We ran RPBE + defect scattering theory on the Pd_Al defect in NiAl (Pm-3m, #221) (remark: not checked against measurements) and found that its residual resistivity in the dilute limit is 4.41 μΩ cm per at.%.
We ran r²SCAN + defect scattering theory on the Ir_Al defect in IrAl (Pm-3m, #221) (remark: not checked against measurements; may not be converged with the cell's size; spin-orbit coupling would change it) and found that its residual resistivity in the dilute limit is 35.1 μΩ cm per at.%.